First-principles data

With r²SCAN ΔSCF on r²SCAN+rVV10 geometries, we obtain for an F atom (bonded to C; one of 2 alike) of intact adsorbed CF2 on clean amorphous InGaZnO4 surface (at a coverage of 0.86/nm²) (remark: not checked against measurements; one small patch, and a learned potential made the glass; at best metastable, as a reacted form is lower; a bond of the surface opens) a F 1s core-electron binding energy shift (ΔCEBE) relative to F bound to C in an isolated CF2 molecule of -4.18 eV, a ΔBE_initial(F 1s) vs. F bonded to C in CF2(g) of -2.12 eV and a screening contribution to the F 1s binding energy shift with respect to F bound to C in gaseous CF2 of -2.06 eV.

Calculations on the N-vacancy pair (NO–VO) in β-Ga2O3 (#12) (in the energetically most favorable arrangement on its migration route) with HSE06 hybrid DFT (remark: a rival form or path lies close; not checked against measurements) yield a lowest principal value of the elastic dipole tensor for q = +1, E_F = E_VBM (positive = expansive) of 2.0 eV, a P_2 (principal elastic dipole components ordered P_1 ≤ P_2 ≤ P_3, positive = expansive), q = +1, E_F = E_VBM of 5.1 eV and a largest principal elastic dipole component, q = +1, Fermi level referenced to and set at the VBM (positive sign for lattice dilation) of 7.2 eV.

Calculations on the reaction Cu(hfac)(vtms)* → Cu(hfac)* + vtms* on Al-terminated θ-CuAl2(001) precovered with 5.5 CH3 per nm² (1.83 nm² cell, hfac: hexafluoroacetylacetonate, vtms: vinyltrimethylsilane, SiC5H12) with harmonic transition-state theory on optB88-vdW//rev-vdW-DF2 (remark: the same calculation in rev-vdW-DF2 missed its lab check on clean surfaces' barriers; the saddle has no imaginary mode on a rigid slab; the surface itself rearranges; the layer rearranges into a higher form than its reference, and a lower one may exist; may be too fast, as any rise to the separated fragments isn't counted; further bonds break past the saddle) yield a log10(reaction probability per collision from the gas) at 300 °C, site blocking by the layer ignored of 0.0.

Calculations on one Re atom on free-standing graphene with a four-atom vacancy (one C plus its three nearest neighbours removed) whose 6 rim atoms each carry one H with rev-vdW-DF2 on r²SCAN+rVV10 geometries (remark: the same calculation in r2SCAN+rVV10 missed its lab check; a second code binds it more weakly) yield a ΔE_TS for atom permeation, referenced to the gas-phase atom of -1.75 eV.

Calculations on an ordered monolayer of the alkyne C20H38 (Si-H* + R-C≡CH → Si-CH=CHR*, R = octadecyl) on H–Si(111) (one H on each surface Si) with rev-vdW-DF2 (remark: this kind of calculation missed its lab check) yield a most stable coverage by energy per molecule (among 3.13, 3.91 and 5.21) of 3.91 molecules/nm².

With r²SCAN+rVV10, we obtain for H2O adsorbed on β-Si3N4(0001) with 6.0 Cl and 6.0 NH per nm² (coverage 0.67 per nm², intact) (remark: not checked against measurements; at best metastable, as a reacted form is lower in r2SCAN+rVV10) an E_slab+ads − E_slab − E_ads,free of -0.18 eV.

With r²SCAN+rVV10//rev-vdW-DF2, we obtain for the decomposition of surface-bound PF2O to surface-bound PF2 and oxygen adatom on Pt(111) (remark: the same calculation in rev-vdW-DF2 missed its lab check) a barrier height from the adsorbed reactant to the transition state of 2.19 eV.

Calculations on cubic zinc-blende GaN with 4.17% of the cations substituted by Ca and 4.17% by Si (unstressed, disorder represented by a single Ga44Ca2Si2N48 quasirandom cell) with r²SCAN+rVV10 yield an average Bader charge per Ga atom of 1.65 e, an average Bader charge per Si atom of 3.13 e, an average Bader charge per Ca atom of 1.42 e and an average Bader charge per N atom of -1.70 e.

Calculations on the reaction O-H* + Ru(tmm)(CO)3 → O-Ru(CO)3(tmm·H)* (Ru(tmm)(CO)3 = tricarbonyl(trimethylenemethane)ruthenium) at a full inhibitor layer of aniline (bound by aniline + OH* → C6H6N* + H2O; 2.3 per nm²) on hydroxylated m-ZrO2(-111) with 4.5 bridging OH/nm² (1.33 nm² slab cell, gas phase at 10 Pa) with transition-state theory on ωB97M-V//r²SCAN+rVV10 (remark: not checked against measurements; from a constrained structure, not a true saddle; the true top may be higher; with estimated vibrations) yield a log10[k(250 °C)/s⁻¹] for the adsorbed precursor state reacting of -6.9.

Calculations on surface decomposition of SiH2I* to SiHI* + H* on the Si termination of NbSi2(10-12) with harmonic transition-state theory on r²SCAN+rVV10//rev-vdW-DF2 (remark: the same calculation in rev-vdW-DF2 missed its lab check on barriers; a bond is so stretched that an adsorbate may be little more than its pieces; further bonds break past the saddle) yield a log10(k_1/s⁻¹), forward step, T = 200 °C of 11.5, a log10(k_1/s⁻¹), forward step, T = 300 °C of 11.7 and a log10(k_1/s⁻¹), forward step, T = 400 °C of 11.9.

With RPBE, we obtain for an O vacancy near the interface of amorphous Al2O3 on bixbyite In2O3(001) (0.0 Å into the bixbyite In2O3 from interface 1, total charge 0, reaction: the O vacancy + H2 → 2 H on its cations) (remark: one path at one site in one model; not checked against measurements) a forward activation energy of 0.91 eV, an E_a,rev of 0.76 eV and an energy of reaction (final minus initial state) of 0.15 eV.

With rev-vdW-DF2, we obtain for ring-C6 adsorbed on Al/Rh-terminated RhAl(110) (ring-C6: a ring of bare carbon atoms) (remark: this method missed its lab check) a formation energy ΔE_f with respect to gaseous CH4 and H2 of 12.82 eV.

With HSE06 on r²SCAN+rVV10 geometries, we obtain for LaScO3 (hexagonal, 4H polytype) (zero applied stress) (remark: not checked against measurements; the 4H hexagonal cell's phonons weren't tested) a total energy with respect to the perovskite phase of 551.0 meV per formula unit.

With LC-ωPBE-D3(BJ)/SMD//B3LYP-D4, we obtain for aqueous-phase scission of the germanium–silicon bond in Ge(SiH3)(OH)2-SiH3 (a molecular model for SiGe) by the OH⁻ ion (3 added explicit waters, c(etchant) = 1 mol/L, along the associative path) (remark: this method missed its lab check) a reactant-complex free energy at 25 °C, referenced to the free reactants of 15.7 kJ mol⁻¹, a Gibbs free energy of the first transition state (Ge-O bond formation and H transfer) relative to the separated reactants at 25 °C of 40.2 kJ mol⁻¹, a free-energy difference at 25 °C (first intermediate, an adduct, minus separated reactants) of 35.2 kJ mol⁻¹, a free energy of the second transition state (Ge–Si bond breaking) relative to the isolated reactants at 25 °C of 87.6 kJ mol⁻¹, a Gibbs free energy of the second intermediate (bond cleaved, new group on the central atom) relative to the separated reactants at 25 °C of 85.0 kJ mol⁻¹ and a TS3 free energy referenced to the free reactants (H transfer, 25 °C) of 89.6 kJ mol⁻¹.

Calculations on pseudomorphic Al on Ag(100) with RPBE (remark: the same calculation in r2SCAN+rVV10 missed its lab check on wetting) yield a ΔE per atom for adding monolayer 1 from unstrained bulk metal (< 0 for wetting) of 0.24 eV, an energy cost per atom of growing monolayer 2 from strain-free bulk metal of -0.12 eV, an energy cost per atom of growing monolayer 3 from strain-free bulk metal of 0.05 eV, an energy per unit area to cover the bare substrate with one monolayer taken from the bulk metal of 0.43 J m-2, a cohesive energy per atom of the first monolayer on the substrate, including film–substrate bonding, vs. free atoms (positive = bound) of 2.92 eV and an energy cost per atom of placing the first monolayer in the second layer, with the substrate's top layer above it of -0.42 eV.

With ωB97M-V//ωB97X-D3(BJ), we obtain for the gas-phase abstraction Nb(CH3O)5 + H → Nb(CH3O)4(HCHO) + H2 an Eckart tunnelling correction κ for the highest-energy TS at 100 °C of 3, an Eckart tunnelling correction κ for the highest-energy TS at 200 °C of 2, an Eckart tunnelling correction κ for the highest-energy TS at 300 °C of 1.6 and an Eckart tunnelling correction κ for the highest-energy TS at 400 °C of 1.4.

Calculations on the second transition state in the aqueous cleavage of the Si-O bond of Si(OH)F2-OSiH3 (a cluster model of SiO2) by NH3 (3 further explicit waters, etchant at 1 mol/L, associative path; at this point: Si-O forms) with ωB97M-V/SMD//B3LYP-D4 yield a Si–O(leaving group) Wiberg bond index of 0.65, an IAO charge on the central Si atom of 1.94 e, an IAO charge q(O) of the leaving atom of -0.99 e and a Wiberg bond order of the Si–O bond being formed of 0.08.

With HSE06 on r²SCAN geometries, we obtain for an In atom (bonded to 6 O; 2.69 Å from the defect) at an O vacancy holding one H (charge +1; as H on metal; the missing O was bonded to 4 In; nearest metals In at 2.2 Å, In at 2.3 Å, In at 2.5 Å, In at 2.7 Å and Zn at 2.9 Å) in amorphous In-Zn-O with In:Zn = 5:1 (remark: such values missed their lab check, which had only other elements; a learned potential made the glass; the sign means little, as η is near 1) a ¹¹⁵In C_Q of 129 MHz.

With DFT (PBEsol), we obtain for disorder due to antisite defects in Si2Zr (#63) (S_LRO = 0.89, versus 1 for the ordered crystal and 0 for random site occupancy) a typical Zr–Zr nearest-neighbor distance of 3.48 angstrom, a typical distance d(Zr–Si) to the closest Si atom of 2.68 angstrom and a typical Si–Si nearest-neighbor distance of 2.43 angstrom.

Calculations on surface decomposition of SiBr3Cl* to SiBr2Cl* + Br* on the Si termination of TaSi2(10-12) with r²SCAN+rVV10//rev-vdW-DF2 (remark: not checked against measurements) yield an energy of reaction with all species adsorbed separately of -1.33 eV.

Calculations on a C atom (bonded to 3 H and N; one of 6 alike) of intact adsorbed Al(NMe2)3 on bare Ru(0001) (coverage 0.99 per nm²) with RPBE ΔSCF on r²SCAN+rVV10 geometries (remark: its lab check passed, but had no case like this) yield a C 1s core-level binding energy relative to E_F (calibrated against one experimental peak) of 285.39 eV.

Calculations on w-Ga0.75Sc0.25N:Al with Al at 16.7% of cation sites (unstressed, disorder represented by a single Ga28Sc12Al8N48 quasirandom cell) with r²SCAN+rVV10 yield an average effective coordination number of N of 3.9 and an average bond length of N of 1.967 angstrom.

Calculations on H_i in amorphous In2O3 (180-atom cell, configuration 5, Fermi energy at the conduction band edge, ½H2 reference) with r2SCAN meta-GGA (remark: a learned potential made the glass; the activation energy is too high, to judge by measurements) yield a combined formation (lowest) and long-range migration energy, E_f + E_b, in the +1 charge state of -0.41 eV.

Calculations on a C atom (in C4H8O; bonded to H, O and C, and to C of the surface) of reacted butanal (turned into C5H11O (with CH3 from the slab, on Si)) on α-cristobalite SiO2 (101) with a trimethylsiloxy grafting density of 2.4 nm⁻² and a surface OH density of 2.4 nm⁻² (at a coverage of 0.61/nm²) with PBEsol ΔSCF on r²SCAN+rVV10 geometries (remark: not checked against measurements; one of several forms of this termination; other products may be lower) yield a core-level C 1s binding-energy shift (relative to C bonded to H, O and C in gaseous butanal) of -2.51 eV.

With CCSD(T)//ωB97X-D3(BJ), we obtain for the gas-phase dissociative ionization e⁻ + SiMe2(vinyl) → SiMe2⁺ + C2H3 + 2 e⁻ (remark: not checked against measurements) a thermodynamic threshold energy at 0 K of 10.93 eV.

Calculations on the initial uptake of MoO2Cl2 after the inhibitor (dimethylamino)trimethylsilane (100 Pa; a full layer wherever it stays) on clean (111) surface of copper in comparison with amorphous HfO2 bearing 6.7 OH per square nanometer (p_precursor = 10 Pa) with transition-state theory on rev-vdW-DF2//r²SCAN+rVV10 (no better than guessing on published processes) (remark: this method missed its lab check on sticking probabilities; first steps on ideal surfaces, not a film's selectivity; one patch of a glass that a learned potential made; the limits are for a further step that takes 1 s or no time; this approach missed its lab check on selectivity) yield a lower limit of log10 of the uptake-rate ratio Cu(111)/HfO2 at 250 °C of -1.0 and an upper limit of log10(R_Cu(111)/R_HfO2) for uptake at 250 °C of 5.0.

Calculations on the reaction Ni(CH3CH(CH2)CH3)(tmeda)Cl* + H* → Ni(tmeda)Cl* + CH3CH(CH3)CH3* on Al/Ni-terminated NiAl(110) (tmeda: tetramethylethylenediamine) with rev-vdW-DF2 (remark: further bonds break past the saddle) yield a Ni-C separation at the saddle point for the dissociating bond of 2.03 angstrom, a C-H separation at the saddle point for the nascent bond of 1.73 angstrom, a magnitude of the imaginary vibrational wavenumber at the saddle point, slab kept rigid of 571 cm⁻¹, a transition-state net Bader charge of the adsorbate of -0.35 e and a ZPE difference between transition state and initial state of -0.04 eV.

With ωB97X-D3(BJ), we obtain for the TS of the ligand exchange BCl3(g) + Al(C2H5)3(g) → BCl2CH2CH3(g) + Al(C2H5)2Cl(g) (via the spin-singlet route) an imaginary frequency magnitude of 252 cm⁻¹ and a Hirshfeld group charge Q of the atoms originating from the first reactant of 0.14 e.

With PBEsol (partly with r²SCAN force constants) + T-matrix and Boltzmann transport, we obtain for a Br substitutional on Ge (BrGe) in zinc blende GeSi (#216) (modeled as ordered, q = +1 defects at 1E20/cm³, no phonon scattering by electrons or holes) (remark: the same calculation in r2SCAN missed its lab check on dopants that give free carriers; rough, as its electronic state depends on the k-points; the real, disordered material conducts heat much less well) a mean phonon relaxation rate due to defect scattering at 0.5 THz of 0.091 ns⁻¹, a mean phonon relaxation rate due to defect scattering at 1 THz of 1.8 ns⁻¹, a mean phonon relaxation rate due to defect scattering at 1.5 THz of 29 ns⁻¹, a mean phonon relaxation rate due to defect scattering at 2 THz of 120 ns⁻¹, a mean phonon relaxation rate due to defect scattering at 3 THz of 96 ns⁻¹ and a mean phonon relaxation rate due to defect scattering at 4 THz of 110 ns⁻¹.

With detailed balance with unit sticking on r²SCAN+rVV10//rev-vdW-DF2, we obtain for the H2 adsorbate on Mo(321) (remark: the same calculation in rev-vdW-DF2 missed its lab check on binding energies) a base-10 logarithm of the desorption rate constant in s⁻¹ at 200 °C of 8.9, a base-10 logarithm of the desorption rate constant in s⁻¹ at 300 °C of 9.9 and a base-10 logarithm of the desorption rate constant in s⁻¹ at 400 °C of 10.5.

Calculations on a Sc substitutional on Al (ScAl) in AlN (neutral defect, directionally averaged) with PBEsol (partly with r²SCAN force constants) + T-matrix and Boltzmann transport (remark: the same calculation in r2SCAN missed its lab check) yield a n_defect for a 10% reduction in κ_L at 300 K of 9.9e+18 cm^-3 and a n_defect for a 50% reduction in κ_L at 300 K of 1.7e+20 cm^-3.

Calculations on an O vacancy with added NH near the interface of amorphous Al2O3 on amorphous InGaZn4O7 (0.2 Å from interface 1 on the amorphous Al2O3 side) with HISS (remark: one site in one model; a nearby site is lower; a lower state of another sort isn't counted; a lower structure may be missing; not checked against measurements) yield a NH binding energy referenced to the isolated radical (Fermi level at the center of the amorphous InGaZn4O7 bandgap, positive if favorable) of 2.83 eV.